Calculated properties

r2SCAN-D4//ωB97X-D3(BJ) gives the gas-phase dissociative electron attachment e⁻ + Nb(vinyl)Cl4 → Nb(vinyl)Cl3 + Cl⁻ (remark: not checked against measurements) a thermodynamic threshold energy at 0 K of -0.25 eV.
LAK ΔSCF on r2SCAN geometries gives an O atom (neighbours Ga at 2.05 Å (which has 6 O), In at 2.13 Å (6 O), In at 2.15 Å (5 O), In at 2.19 Å (6 O)) in amorphous In-Ga-Zn-O (In:Ga:Zn = 10:1:1) (no defects, quench #3) (remark: not checked against measurements; a learned potential made the glass) a ΔBE(O 1s) relative to the O mean in the defect-free film of 0.36 eV.
TASK on r2SCAN geometries gives Te-doped 4H-SiC (P6₃mc, 0.781% of Si sites substituted, 3.8×10²⁰ cm⁻³) (neutral dopant in a periodic supercell, hexagonal site with 4 C neighbors, undoped r2SCAN lattice parameters, 3m site symmetry, without SOC) (remark: not checked against measurements; another form is close in energy, and other methods may prefer it; other states lie between the host-like edges) a theoretical HOMO–LUMO gap of the doped supercell over the sampled k-points of 0.833 eV.
hybrid DFT (HSE06) predicts that Ge on Si's site next to interstitial Si in diamond cubic Si (Fd-3m) (charge +1, spin 1/2, about Cs symmetry) (remark: this charge is never the stable one) has a total germanium spin population of 0.02 electrons and a total silicon spin population of 0.98 electrons.
hybrid DFT (HSE06) gives vacant O site near the boundary between non-crystalline Al$_{2}$O$_{3}$ and non-crystalline InGa$_{3}$Zn$_{2}$O$_{8}$ (interface 2, depth 3.1 Å into a-Al$_{2}$O$_{3}$, 3 aluminum neighbors) (remark: one site in one model; a lower structure may be missing; this method missed its lab check) an effective correlation energy U for defect charge q = +1 of -0.95 eV.
rev-vdW-DF2//r2SCAN+rVV10 gives the etch step COF2(g) → COF (on 1 Ga and 1 O) + F (on 2 Zn) (COF2 breaking its C-F bond) on amorphous InGaZnO$_{4}$ (bare surface) (cell area 1.16 nm²) (remark: not checked against measurements; a higher saddle may lie on the way; one patch of a glass that a learned potential made; the path starts from an adduct; the saddle covers only a later part of the step) a forward barrier from the adsorbed state of 0.26 eV, a barrier height relative to the separated reactants of -0.75 eV and an overall forward barrier (maximum energy rise between any two states in reaction order) of 0.26 eV.
r2SCAN+rVV10 predicts that the band of the Hf-N stretch of N bonded to two C and Hf (mixed with the torsion of CH3 bonded to N; one mode per cell) at the reacting site after the step N-H* + HfCp(NMe2)3 → N-Hf(C5H5)(NMe2)2* + HNMe2 on NH$_{2}$/NH-terminated β-Si$_{3}$N$_{4}$(0001) (6.0 NH$_{2}$ nm⁻², 6.0 NH nm⁻²) (1.5 nm² surface cell) (remark: not checked against measurements; the product may have lower forms; less sure, as it couples to atoms that were held) has an IR intensity per cell from the dynamic dipole normal to the surface of 0.0 km/mol.
LAK on r2SCAN geometries predicts that a Zn atom (bonded to 4 O; 3.82 Å from the defect) at interstitial H (charge +1; as a hydroxyl; nearest metals Ga at 2.4 Å, Ga at 2.4 Å, Ga at 2.9 Å, Ga at 3.1 Å and Ga at 3.7 Å) in amorphous Ga-Zn-O with Ga:Zn = 1:1 (remark: such values missed their lab check; a learned potential made the glass) has a ⁶⁷Zn quadrupole coupling constant (C_Q) of -13.4 MHz.
B2GP-PLYP-D3(BJ)//ωB97X-D3(BJ) predicts that the gas-phase DEA pathway from MoF$_{4}$(NH$_{2}$) to the fragment anion NH$_{2}$⁻ and its neutral counterpart MoF$_{4}$ (remark: not checked against measurements) has a thermodynamic threshold energy at 0 K of 2.41 eV.
HSE06 on r2SCAN geometries gives a PKA on the Al sublattice of Al$_{2}$O$_{3}$ (corundum-type, 6-fold O coordination, 190-atom cell, T = 0 K, single 39.1 eV recoil event along [0.57 0.43 -1 -0.31], 3° from the vector to a bonded neighbor, aimed to pass 0.1 Å from the O atom 1.9 Å ahead) (remark: not checked against measurements) a max. PE over trajectory frames (perfect lattice taken as zero) of 26.76 eV.
r2SCAN+rVV10 gives a single Ru adatom on two layers of pseudomorphic Pd on Mo(110) (remark: probably depends on the cell's size; the added element's arrangement is assumed) a shortest distance to an Pd atom at the transition state of the lowest-barrier hop of 2.39 angstrom, an adatom height at the transition state of the easiest hop, relative to the clean surface's outermost atom of 1.61 angstrom, a q$_{Bader}$ at the saddle point of the easiest hop of 0.42 e and an absolute value of the Hirshfeld-projected spin moment on the adatom, easiest-hop TS of 3.00 μ_B.
RPBE gives W self-diffusion in bulk bcc W (remark: the same calculation in r2SCAN missed its lab check) a migration barrier of the W vacancy of 1.69 eV and a migration barrier of the W self-interstitial of 0.00 eV.
ωB97M-V/SMD//B3LYP-D4 predicts that the aqueous oxidation of the Si-H bond of SiH(SiH3)2-H (a cluster model of silicon) by H2O2 with F⁻ (3 additional explicit water molecules, 1 M preassociated etchant, stepwise oxidation) (remark: this method missed its lab check) has a largest free energy barrier at 25 °C measured from the reactants or any preceding minimum of 125.5 kJ/mol and a log₁₀(k$_{TST}$/s⁻¹) per bond (25 °C, [preassociated etchant] = 1 M) of -9.2.
harmonic transition-state theory on optB88-vdW//rev-vdW-DF2 predicts that the Ir(CH$_{2}$CHCH$_{2}$)(CO)$_{3}$* fragmentation step giving Ir(CH$_{2}$CHCH$_{2}$)(CO)$_{2}$* + CO* on an Ir(111) slab (remark: the same calculation in rev-vdW-DF2 missed its lab check on barriers; it probably has a faster way to split) has a lg(k$_{rev}$/s⁻¹) at 300 °C, site-normalised, unit coverages of 4.6 and a reactive sticking coefficient at 300 °C (log10) of 0.0.
PBEsol ΔSCF on r2SCAN geometries predicts that Ga$_{Si}$ in 4H-SiC (P6$_{3}$mc) (4H polytype, charge -1, on the Si site with 4 C at 1.89 to 1.90 Å, atom: Si with 4 C at 1.84 to 1.90 Å, 3.1 Å from the defect) (remark: such values missed their lab check; the frozen core may make Si's shifts 10 to 20% too large) has a Si 2p BE shift referenced to the same crystallographic site in the pristine host of -0.50 eV and a ΔE$_{B}$(Si 2p) relative to the perfect-crystal Si site average of -0.48 eV.
hybrid DFT (HSE06) gives N$_{i}$ in monoclinic HfO$_{2}$ (lowest-energy structure taken separately for each charge) (remark: not checked against measurements) a lowest eigenvalue of the elastic dipole tensor in charge state +1, with the Fermi level at the VBM (positive for lattice expansion) of -1.6 eV, a P$_{2}$ (principal elastic dipole components ordered P$_{1}$ ≤ P$_{2}$ ≤ P$_{3}$, positive = expansive), q = +1, E$_{F}$ = E$_{VBM}$ of 5.5 eV and a largest eigenvalue of the defect force-dipole tensor at charge +1, with the Fermi level at the valence band edge (positive when the defect expands the lattice) of 10.5 eV.